{"formula": "splitting of adsorbed SiBr3 into adsorbed SiBr2 and one bromine adatom on the silicon-terminated (10-11) plane of hexagonal MoSi2", "xc": "rev-vdW-DF2", "remark": "the surface itself rearranges", "length of the breaking Si-Br bond in the transition state [Å]": 2.90, "absolute value of the transition-state imaginary frequency, frozen slab [cm^-1]": 111, "net QTAIM charge on the adsorbate in the transition state [e]": -0.56, "ZPE difference between transition state and initial state [eV]": -0.02}
{"formula": "the reaction SiBrCH3* → SiCH3* + Br* on Si-terminated NbSi2(10-12)", "xc": "rev-vdW-DF2", "remark": "the saddle has no imaginary mode on a rigid slab; the surface itself rearranges", "length of the breaking Si-Br bond in the transition state [Å]": 2.80, "net QTAIM charge on the adsorbate in the transition state [e]": -0.34, "ZPE difference between transition state and initial state [eV]": -0.01}
{"formula": "reaction SiBr* → Br* + Si* on Si-terminated HfSi(210) (axes b < c < a)", "xc": "rev-vdW-DF2", "length of the breaking Si-Br bond in the transition state [Å]": 2.85, "absolute value of the transition-state imaginary frequency, frozen slab [cm^-1]": 17, "net QTAIM charge on the adsorbate in the transition state [e]": -0.79, "ZPE difference between transition state and initial state [eV]": -0.01}